Calculated properties

Task: estimate the r2SCAN result for trigonal O$_{6}$SiTeZn in P312.
Answer: ΔE$_{f}$ -1.78 eV per atom

Q: What does r2SCAN+rVV10 give for orthorhombic SrHfO$_{3}$ (010) grown on tetragonal AlGaAs$_{2}$ (001) [zincblende (100)], lattice match 2?
A: The ideal work of separation (W$_{sep}$) is 1.40 J m⁻², the d$_{min}$ (film–substrate) is 1.87 Å and the interface dipole potential step ΔV is -0.670 eV.

Task: estimate the r2SCAN+rVV10 result for hexagonal Si$_{3}$N$_{4}$ (10-10) grown on cubic SiGe (110).
Answer: ideal work of separation (W$_{sep}$) 2.69 J m⁻², d$_{min}$ (film–substrate) 1.75 Å and interface dipole potential step ΔV -0.442 eV

Q: What does r2SCAN give for tetragonal O$_{4}$Pt$_{2}$Y in I4$_{1}$/a?
A: The bulk modulus is 182 GPa.

Q: What does r2SCAN+rVV10 give for cubic ZnTe (110) grown on cubic PbS (100), lattice match 2?
A: The ideal work of separation (W$_{sep}$) is 0.392 J m⁻², the d$_{min}$ (film–substrate) is 2.39 Å and the interface dipole potential step ΔV is 1.09 eV.

Task: estimate the HSE06 + SOC result for the interface of ZnO with Mg$_{0.375}$Cd$_{0.25}$Zn$_{0.375}$O, coherently strained to (0001)-oriented Cd$_{0.25}$Zn$_{0.75}$O (remark: this method failed a lab check: barrier for holes).
Answer: band offset VBM(ZnO) − VBM(Mg$_{0.375}$Cd$_{0.25}$Zn$_{0.375}$O) 0.254 eV

Task: estimate the r2SCAN+rVV10 result for P63/mmc Ru(0001) on P42/mnm ZnSb2O6(101).
Answer: d$_{min}$ (film–substrate) 2.02 Å and interface dipole potential step ΔV -0.891 eV

Q: What does r2SCAN+rVV10 give for orthorhombic ScSi (010) grown on orthorhombic BaTiO$_{3}$ (010) (remark: this method failed a lab check: work of separation)?
A: The ideal work of separation (W$_{sep}$) is 1.50 J m⁻².